ordered Zn0.5Hg0.5Se in #123 (under 1.5 GPa pressure) was studied in DFT-r2SCAN, where its DOS near E_F (about ±0.2 eV) equals 0.291 states/eV per atom and its avg. Fermi velocity v_F equals 7.009 10⁵ m/s.
Within DFT-PBE, Al3Cu3Co in #44 (+2.25% isotropic strain within the (100) plane) is found to have a DOS near E_F (about ±0.2 eV) of 0.389 states/eV per atom.
Within DFT-PBE, AuIrNdSi3 in #187 is found to have a DOS near E_F (about ±0.2 eV) of 1.068 states/eV per atom, a spin polarization near the Fermi level of 61.13 % and a maximum local spin moment of 3.099 μB.
Within r2SCAN+rVV10, CoPtNi2 in R-3m is found to have a DOS near E_F (about ±0.2 eV) of 1.051 states/eV per atom, an avg. Fermi velocity v_F of 3.517 10⁵ m/s, a spin polarization near the Fermi level of -71.98 % and a maximum local spin moment of 1.977 μB.
Within DFT-r2SCAN, face-centered cubic palladium (uniaxially strained by +0.5% along [111]) is found to have a DOS near E_F (about ±0.2 eV) of 2.078 states/eV per atom, an avg. Fermi velocity v_F of 2.874 10⁵ m/s, a strain energy per atom of 0.179 meV per atom and a longitudinal stress in uniaxial tension (+) or compression (−) of 0.818 GPa.
C54 titanium digermanide ((001) biaxial strain, ε_∥ = -2.25%, ε_⊥ = 0) was studied in revTPSS, where its DOS near E_F (about ±0.2 eV) equals 0.358 states/eV per atom.
Within DFT-PBEsol, CuIn2 in #225 (uniaxially strained by +1.6% along [001]) is found to have a DOS near E_F (about ±0.2 eV) of 0.342 states/eV per atom, an avg. Fermi velocity v_F of 12.64 10⁵ m/s, a strain energy per atom of 1.819 meV per atom and a longitudinal stress in uniaxial tension (+) or compression (−) of 1.554 GPa.
Within PW91, NiTiSb in F-43m (on the lattice of NiMnSb) is found to have a DOS near E_F (about ±0.2 eV) of 1.093 states/eV per atom, an avg. Fermi velocity v_F of 2.435 10⁵ m/s and a maximum local spin moment of 0.000 μB.
ordered TiSi0.75Ge0.25 in #69 (+2.4% [001] uniaxial strain, lateral dimensions fixed) was studied in DFT-PBEsol, where its DOS near E_F (about ±0.2 eV) equals 0.614 states/eV per atom, its strain energy per atom equals 3.738 meV per atom and its longitudinal stress in uniaxial tension (+) or compression (−) equals 3.427 GPa.
NiCo5Fe2 in #123 (+2% [001] uniaxial strain, lateral dimensions fixed) was studied in DFT-PBEsol, where its DOS near E_F (about ±0.2 eV) equals 1.129 states/eV per atom, its spin polarization near the Fermi level equals -65.62 %, its maximum local spin moment equals 2.409 μB, its strain energy per atom equals 3.702 meV per atom and its longitudinal stress in uniaxial tension (+) or compression (−) equals 5.839 GPa.
Within MS2, BiSbS3 in #71 is found to have a DOS near E_F (about ±0.2 eV) of 0.293 states/eV per atom.
ZrV2HfSi4 in Pmm2 (at 4 GPa) was studied in WC, where its DOS near E_F (about ±0.2 eV) equals 0.487 states/eV per atom.
Within DFT-r2SCAN, RhLaGe3 in #107 (+3% isotropic strain within the (110) plane) is found to have a DOS near E_F (about ±0.2 eV) of 0.295 states/eV per atom, a strain energy per atom of 19.12 meV per atom and a ⟨σ_∥⟩ (tension positive) of 5.083 GPa.
RePtSe4 in #10 was studied in vdW-DF2 (remark: doubtful: it relaxed to a cell whose proportions differ from the given one's by over 8%), where its DOS near E_F (about ±0.2 eV) equals 0.891 states/eV per atom.
Pd2CaSi2 in #139 was studied in DFT-PBEsol, where its DOS near E_F (about ±0.2 eV) equals 0.520 states/eV per atom, its orientationally averaged unscreened plasma frequency equals 5.256 eV, its ab-plane unscreened plasma frequency equals 5.186 eV, its intraband plasma frequency ω_p (E ∥ c) equals 5.394 eV, its ρ_0λ averaged over transport directions equals 10.79 10⁻¹⁶ Ω m² and its resistivity–mean free path product in the basal plane equals 10.37 10⁻¹⁶ Ω m².
CuNiCo2 in #25 (-1.2% isotropic strain within the (001) plane) was studied in DFT-r2SCAN, where its DOS near E_F (about ±0.2 eV) equals 0.838 states/eV per atom, its avg. Fermi velocity v_F equals 3.225 10⁵ m/s, its spin polarization near the Fermi level equals -67.36 %, its maximum local spin moment equals 1.908 μB, its strain energy per atom equals 3.539 meV per atom and its ⟨σ_∥⟩ (tension positive) equals -4.296 GPa.